First-principles data

| Crystal | System | Theory | Remark | E_seg relative to the same defect in bulk RuAl (negative = bound) [eV] |
|---|---|---|---|---|
| diffusion of the Ru self-interstitial along the coincidence interface of RuAl(110) with Ta-terminated WC-type TaN(0001) | coincidence-site match of 6:10 surface cells, θ = 24.7°, TaN strain 1.6%, -0.5% | GGA-PBEsol | the same calculation in r2SCAN missed its lab check; an idealized interface | -1.77 |